Ba2MnB2O6 (C2/m), moments aligned ferromagnetically by r²SCAN => lattice constant a 9.505 angstrom, unit-cell parameter b 5.354 angstrom, lattice parameter c 6.363 angstrom, D_calc 5.214 g/cc, nearest-neighbor distance averaged over all atoms 1.705 angstrom, interaxial angle β in the conventional cell 118.4 degrees
CoAuAg4Sn6 (P-3m1) by LDA => density of electronic states g(E) within roughly 0.4 eV on either side of the Fermi level 0.473 states/eV per atom
ordered Ta0.5Nb0.5Pt2 (P-3m1) by HISS => density of electronic states g(E) within roughly 0.4 eV on either side of the Fermi level 0.824 states/eV per atom
Nb8Rh intermetallic (I4/mmm) by r²SCAN => density of electronic states g(E) within roughly 0.2 eV on either side of the Fermi level 0.844 states/eV per atom
Li4UO5 (lithium uranium oxide) (I4/m), +2.25% biaxial strain parallel to (001), zero out-of-plane strain by r2SCAN+rVV10+SOC => E_strain 5.715 meV per atom, average in-plane normal stress (+ tensile, − compressive) 3.839 GPa
VMoP2 (vanadium molybdenum phosphide) (P-6m2) by GGA-PBEsol => density of electronic states g(E) within roughly 0.4 eV on either side of the Fermi level 0.519 states/eV per atom, ω_max(Γ) of the simulation cell 454.0 cm-1, configurational energy (P63/mmc ordering taken as zero) 34.27 meV per atom
ordered Mg0.25Cd0.25Hg0.5Se (I-42m), (110)-plane biaxial strain: +3% by GGA-PBEsol => average volume per atom 28.9 Å³/atom
BaMgF2 (R-3m) by PET-MAD-S 1.6 (machine-learned potential) (remark: without LO-TO splitting) => highest optical phonon frequency at Γ 409 cm-1
TiCo4Ga3 intermetallic (I4/mmm), P = 9 GPa by GGA-PBEsol => density of electronic states g(E) within roughly 0.2 eV on either side of the Fermi level 0.688 states/eV per atom, near-E_F spin polarization 25.62 %, largest atomic spin magnetic moment 0.239 μB
NdRh6Ge4 (P-6m2) by r²SCAN => power reflection coefficient at 589 nm 52.49 %, index of refraction n for 589 nm light 3.368, extinction coefficient at 589 nm 3.046, index of refraction n for 193 nm light 1.769, extinction coefficient at 193 nm 1.987
Ta5Mo3 (P4/mmm) by HISS => average volume per atom 16.9 Å³/atom
Hf2FeIr3 intermetallic (Cmmm) by PBEsol+SOC => net spin moment 0.43 Bohr magnetons per atom
ScInGa2O6 (scandium indium gallium oxide) (Imm2) by MACE-MPA-0 (machine-learned potential) => average volume per atom 11.7 Å³/atom
Mn2RhAuSb2 (P-4m2) by HSE => calculated energy band gap 0.00 eV
CdScPS (R3m) by OFR2 => average volume per atom 25.2 Å³/atom
Co2PdGeSi2 (P4/mmm), at 12 GPa by GGA-PBEsol => average volume per atom 11.5 Å³/atom
Sn6Ge7C3 (Pm) by GAM => density of electronic states g(E) within roughly 0.4 eV on either side of the Fermi level 0.249 states/eV per atom
Hf3SSe2Te3 (P3m1) by r2SCAN+rVV10 => density of electronic states g(E) within roughly 0.2 eV on either side of the Fermi level 0.169 states/eV per atom
zincblende HgSe (F-43m), shear strain of +3% between the [001] and [110] directions by WC => E_strain 1.597 meV per atom, shearing stress 0.604 GPa
Tl2AsBi (I-42d) by SevenNet-0 (machine-learned potential) => E_f 0.17 eV atom⁻¹
CTe2 (P42/mnm), P = 2 GPa by MN12-SX => calculated smallest direct gap 1.761 eV
V5Pd intermetallic (P4/mmm), (001)-plane biaxial strain: -0.8% by CHGNet 0.3.0 (machine-learned potential) => average volume per atom 13.7 Å³/atom
Ta3Nb2Fe intermetallic (Cmmm), moments aligned ferromagnetically by r²SCAN => E_f 0.06 eV atom⁻¹
RbCl2 (rubidium chloride) (I4/mmm), (110)-plane biaxial strain: +3% by BEEF-vdW => average electron effective mass 1.72 m0